Simulation summary

SnPtSSe3 (#156) was studied in r2SCAN+D3(BJ), where its average volume per atom equals 23.1 A^3/atom.